Computed values

Within r²SCAN+rVV10, melt-quenched amorphous silicon-nitrogen (75 at.% Si and 25 at.% N, 2.549 g/cc) (remark: a learned potential made the glass; this method failed its lab check; its conductivities tend to be low) is found to have an Allen–Feldman κ at 600 K of 0.911 W/mK. melt-quenched amorphous Si$_{0.35}$Al$_{0.28}$B$_{0.2}$Mg$_{0.17}$O$_{1.59}$ was studied in r²SCAN+rVV10 (remark: a learned potential made the glass; this method failed its lab check; its conductivities tend to be low), where its Allen–Feldman κ at 600 K equals 1.10 W/mK. Within r²SCAN+rVV10, melt-quenched amorphous In$_{0.16}$Ge$_{0.19}$As$_{0.05}$Se$_{0.6}$ (remark: a learned potential made the glass) is found to have a harmonic phonon specific heat at 500 K of 0.294 kJ/(kg K) and a harmonic phonon specific heat at 600 K of 0.296 kJ/(kg K). Within r²SCAN+rVV10, melt-quenched amorphous Si–Se (40 at.% Si and 60 at.% Se) (remark: a learned potential made the glass) is found to have a harmonic phonon specific heat at 100 K of 0.228 kJ/(kg K), a harmonic phonon specific heat at 150 K of 0.289 kJ/(kg K), a harmonic phonon specific heat at 200 K of 0.330 kJ/(kg K), a harmonic phonon specific heat at 250 K of 0.357 kJ/(kg K), a harmonic phonon specific heat at 300 K of 0.375 kJ/(kg K) and a harmonic phonon specific heat at 400 K of 0.395 kJ/(kg K). melt-quenched amorphous silicon lanthanum oxynitride (La/(Si+La) = 0.22, N/(N+O) = 0.35) was studied in r²SCAN+rVV10 (remark: a learned potential made the glass), where its mass density equals 3.65 g/cm³. melt-quenched amorphous Sn$_{0.68}$In$_{0.17}$W$_{0.15}$O$_{2.065}$ was studied in r²SCAN with HSE06's shift (remark: a learned potential made the glass), where its calculated E$_{g}$ (Tauc) equals 3.060 eV and its optical constant n at 633 nm equals 2.088. amorphous Fe73B14Si13 was studied in r²SCAN (remark: a learned potential made the glass), where its mass density equals 6.97 g/cm³. Within r²SCAN, melt-quenched amorphous Ge$_{0.29}$Si$_{0.21}$Te$_{0.27}$Se$_{0.23}$ (remark: a learned potential made the glass) is found to have an ε$_{s}$ of 15.387. melt-quenched amorphous Si$_{0.61}$Mg$_{0.39}$O$_{1.61}$ was studied in r²SCAN+rVV10 (remark: a learned potential made the glass), where its Cahill-Pohl lower limit to the thermal conductivity at 300 K equals 1.1 W/mK, its Cahill-Pohl minimum thermal conductivity at high temperature equals 1.3 W/mK, its longitudinal sound speed c$_{L}$ equals 6.17 km s⁻¹ and its shear-wave velocity V$_{S}$ equals 3.47 km s⁻¹. Within HSE06, the $\mathrm{C_{i}}$ defect in melt-quenched amorphous Zr–O (33.3 at.% Zr and 66.7 at.% O) (arithmetic mean over sites) (remark: this method missed its lab check; a learned potential made the glass) is found to have a +1 → 0 charge transition level above the valence band top, atoms fixed in the relaxed structure of charge state +1 of 4.56 eV, an E$_{CBM}$ − ε$_{vert}$(+1→0) of 0.66 eV, a 0 → +1 charge transition level above the valence band top, atoms fixed in the relaxed structure of charge state 0 of 2.01 eV, an E$_{CBM}$ − ε$_{vert}$(0→+1) of 3.20 eV, a -1 → 0 charge transition level above the valence band top, atoms fixed in the relaxed structure of charge state -1 of 2.15 eV and an E$_{CBM}$ − ε$_{vert}$(-1→0) of 3.05 eV. Within r²SCAN, a-Fe$_{0.62}$Co$_{0.28}$Zr$_{0.1}$ (remark: a learned potential made the glass; some cells are partly ordered; this method failed its lab check) is found to have a lattice thermal conductivity κ$_{L}$ at 300 K of 0.87 W/mK. Within HSE06, melt-quenched amorphous Ge$_{0.14}$As$_{0.1}$Te$_{0.296}$S$_{0.464}$ (remark: a learned potential made the glass) is found to have a calculated band gap excluding tail states of 1.972 eV.